First-principles data

Formula, Symmetry, Theory, ΔEf [eV/atom]
tetragonal BaSrHfSnO6, #129, MACE-MPA-0 (machine-learned potential), -2.9